Calculated properties

the reaction O2* → 2 O* on Si-terminated Mo3Si(110) precovered with 17.0 O per nm² (surface cell area 1.35 nm²) was studied in harmonic transition-state theory on RPBE//rev-vdW-DF2 (remark: the layer has a lower arrangement that the search missed; the surface itself rearranges; counts from the reactant's rearranged layer; the search may have missed a lower arrangement of the layer; may include a further rebuilding of the surface; any barrier to entering the layer is left out), where its log10 of the reactive sticking probability at 300 °C, assuming no blocking by the layer equals 0.0.
the elementary step SiH$_{3}$CH$_{3}$* → SiH$_{2}$CH$_{3}$* + H* on NiSi(111) (Ni/Si termination) precovered with 1.9 cyclopentadienyl (Cp) per nm² (surface cell area 1.54 nm²) was studied in harmonic transition-state theory on RPBE//rev-vdW-DF2 (remark: any barrier to entering the layer is left out), where its log10 of the reactive sticking probability at 300 °C, assuming no blocking by the layer equals -7.3.
the reaction AlH3(N(CH3)3)* → AlH2(N(CH3)3)* + H* on Al-terminated Al3Ta(110) precovered with 5.7 I per nm² (1.4 nm² cell) was studied in harmonic transition-state theory on RPBE//rev-vdW-DF2 (remark: the layer rearranges into a higher form than its reference, and a lower one may exist; any barrier to entering the layer is left out; may be too fast, as any rise to the separated fragments isn't counted), where its log10 of the reactive sticking probability at 300 °C, assuming no blocking by the layer equals -6.3.
the surface reaction CH$_{3}$CH$_{2}$OH* → CH$_{2}$CH$_{2}$OH* + H* on the (0001) face of ruthenium at an initial methylcyclopentadienyl (MeCp) coverage of 1.9 nm⁻² (surface cell area 1.59 nm²) was studied in harmonic transition-state theory on rev-vdW-DF2 (remark: this method missed its lab check on clean surfaces' barriers; any barrier to entering the layer is left out), where its log10 of the reactive sticking probability at 300 °C, assuming no blocking by the layer equals -5.3.
Within harmonic transition-state theory on RPBE//rev-vdW-DF2, the reaction Co(iPr-amd)2* → Co(iPr-amd)* + iPr-amd* on Co/Si-terminated CoSi(100) precovered with 14.1 Si per nm² (1.56 nm² cell, iPr-amd: N,N'-diisopropylacetamidinate) (remark: the barrier may be far too high, as the path may not begin at the reactant's lowest pose; the path may rise further; only an estimate, as no saddle converged; may be too fast, as any rise to the separated fragments isn't counted; may be bound too weakly, as this method favours another spin) is found to have a log10 of the reactive sticking probability at 300 °C of -16.6.
AlCl3* → AlCl2* + Cl* on Al-terminated RuAl(100) with 5.6 Cl nm⁻² preadsorbed (surface cell area 1.07 nm²) was studied in harmonic transition-state theory on r2SCAN+rVV10//rev-vdW-DF2 (remark: the same calculation in rev-vdW-DF2 missed its lab check on clean surfaces' barriers; the saddle has no imaginary mode on a rigid slab; the search may have missed a lower arrangement of the layer; any barrier to entering the layer is left out; may be too fast, as any rise to the separated fragments isn't counted), where its log10 of the reactive sticking probability at 300 °C, assuming no blocking by the layer equals 0.0.
Within harmonic transition-state theory on rev-vdW-DF2, AlH$_{2}$(acac)* → AlH$_{2}$* + acac* on Ir(111) (acac: acetylacetonate) (remark: this method missed its lab check on barriers; the barrier may be far too high, as the path may not begin at the reactant's lowest pose) is found to have a log10 of the reactive sticking probability at 300 °C of 0.0.
the reaction Rh(hfac)(CO)2* → Rh(CO)2* + hfac* on Rh(111) precovered with 7.6 O per nm² (1.57 nm² cell, hfac: hexafluoroacetylacetonate) was studied in harmonic transition-state theory on RPBE//rev-vdW-DF2 (remark: the layer has a lower arrangement that the search missed; the barrier may be too high, as the path starts above the reactants' lowest state; the layer rearranges into a higher form than its reference, and a lower one may exist; the search may have missed a lower arrangement of the layer; may be too fast, as any rise to the separated fragments isn't counted), where its log10 of the reactive sticking probability at 300 °C, assuming no blocking by the layer equals -36.1.
Within harmonic transition-state theory on r2SCAN+rVV10//rev-vdW-DF2, the reaction RhF6* → RhF5* + F* on Si-terminated MnP-type RhSi(011) (axes b < a < c) precovered with 10.1 F per nm² (surface cell area 1.58 nm²) (remark: the same calculation in rev-vdW-DF2 missed its lab check on clean surfaces' barriers; the layer has a lower arrangement that the search missed; the saddle has no imaginary mode on a rigid slab; a structure isn't fully relaxed; the surface itself rearranges; the layer rearranges into a higher form than its reference, and a lower one may exist; may include a further rebuilding of the surface; any barrier to entering the layer is left out; may be too fast, as any rise to the separated fragments isn't counted) is found to have a log10 of the reactive sticking probability at 300 °C, assuming no blocking by the layer of 0.0.
the reaction ScCp3* → Sc(cyclo[CCHCHCHCH])Cp2* + H* on Sc/Si-terminated ScSi(010) (axes c < a < b) was studied in harmonic transition-state theory on rev-vdW-DF2 (remark: this method missed its lab check on barriers), where its log10 of the reactive sticking probability at 300 °C equals 0.0.
the decomposition of Si$_{2}$H$_{6}$* to SiH$_{3}$SiH$_{2}$* + H* over silicon-terminated tetragonal MoSi$_{2}$(112) with preadsorbed chlorine (8.1 atoms/nm²) (surface cell area 1.24 nm²) was studied in harmonic transition-state theory on r2SCAN+rVV10//rev-vdW-DF2 (remark: the same calculation in rev-vdW-DF2 missed its lab check on clean surfaces' barriers; the layer has a lower arrangement that the search missed; the saddle has no imaginary mode on a rigid slab; the surface itself rearranges; the layer rearranges into a higher form than its reference, and a lower one may exist; may include a further rebuilding of the surface), where its log10 of the reactive sticking probability at 300 °C, assuming no blocking by the layer equals -8.3.
Within harmonic transition-state theory on RPBE//rev-vdW-DF2, the elementary step AlI$_{3}$* → AlI$_{2}$* + I* on the Al termination of Al$_{3}$Ti(110) at 15.0 nm⁻² F precoverage (surface cell area 1.4 nm²) (remark: the layer has a lower arrangement that the search missed; the surface itself rearranges; the layer rearranges into a higher form than its reference, and a lower one may exist; may include a further rebuilding of the surface; any barrier to entering the layer is left out; only an estimate, as no saddle converged; may be too fast, as any rise to the separated fragments isn't counted) is found to have a log10 of the reactive sticking probability at 300 °C, assuming no blocking by the layer of -17.5.
HCHO* → CH$_{2}$* + O* on EtCp-precovered Mo(110) (2.3 EtCp/nm²) (surface cell area 1.75 nm²) was studied in harmonic transition-state theory on RPBE//rev-vdW-DF2 (remark: any barrier to entering the layer is left out), where its log10 of the reactive sticking probability at 300 °C, assuming no blocking by the layer equals 0.0.
Within harmonic transition-state theory on RPBE//rev-vdW-DF2, the reaction SiH3N(CH3)2* → N(CH3)2* + SiH3* on Si-terminated TaSi2(10-12) precovered with 6.5 I per nm² (1.53 nm² cell) (remark: the surface itself rearranges; the layer rearranges into a higher form than its reference, and a lower one may exist; the search may have missed a lower arrangement of the layer; may be too fast, as any rise to the separated fragments isn't counted) is found to have a log10 of the reactive sticking probability at 300 °C, assuming no blocking by the layer of -45.7.
Si$_{3}$H$_{8}$* → SiH$_{3}$SiH$_{2}$SiH$_{2}$* + H* on NiSi$_{2}$(111), Si-terminated, 1.7 PF$_{3}$ nm⁻² precoverage (surface cell area 1.15 nm²) was studied in harmonic transition-state theory on RPBE//rev-vdW-DF2 (remark: only an estimate, as no saddle converged), where its log10 of the reactive sticking probability at 300 °C, assuming no blocking by the layer equals -12.8.
Within harmonic transition-state theory on optB88-vdW//rev-vdW-DF2, the reaction Si3H8* → SiH3SiH2SiH2* + H* on Si-terminated PtSi(011) (axes b < a < c) precovered with 3.8 CH3 per nm² (surface cell area 1.58 nm²) (remark: the same calculation in rev-vdW-DF2 missed its lab check on clean surfaces' barriers; any barrier to entering the layer is left out) is found to have a log10 of the reactive sticking probability at 300 °C, assuming no blocking by the layer of -3.3.
Cl loss from adsorbed ScCl$_{3}$ to give ScCl$_{2}$* and Cl* on the Al/Sc termination of Al$_{3}$Sc(111) after preadsorption of 8.6 CH$_{3}$/nm² (surface cell area 1.16 nm²) was studied in harmonic transition-state theory on RPBE//rev-vdW-DF2 (remark: any barrier to entering the layer is left out; only an estimate, as no saddle converged; may be too fast, as any rise to the separated fragments isn't counted), where its log10 of the reactive sticking probability at 300 °C, assuming no blocking by the layer equals -20.3.
Within harmonic transition-state theory on optB88-vdW//rev-vdW-DF2, loss of one CH$_{3}$CH(CH$_{3}$)O ligand from adsorbed Ti(CH$_{3}$CH(CH$_{3}$)O)4 to give adsorbed Ti(CH$_{3}$CH(CH$_{3}$)O)3 and adsorbed CH$_{3}$CH(CH$_{3}$)O on Si-terminated TiSi$_{2}$(111) in the C54 structure, carrying 13.2 H per nm² (surface cell area 1.82 nm²) (remark: the same calculation in rev-vdW-DF2 missed its lab check on clean surfaces' barriers; the layer has a lower arrangement that the search missed; the saddle has no imaginary mode on a rigid slab; the surface itself rearranges; the search may have missed a lower arrangement of the layer; may include a further rebuilding of the surface; any barrier to entering the layer is left out; may be too fast, as any rise to the separated fragments isn't counted) is found to have a log10 of the reactive sticking probability at 300 °C, assuming no blocking by the layer of -1.5.
Within harmonic transition-state theory on RPBE//rev-vdW-DF2, the reaction Si2Cl6* → 2 SiCl3* on Ni-terminated δ-Ni2Si(100) (axes b < a < c) precovered with 13.4 Si per nm² (surface cell area 1.05 nm²) (remark: a lower path, on which other bonds change too, may exist; only an estimate, as no saddle converged) is found to have a log10 of the reactive sticking probability at 300 °C of -21.6.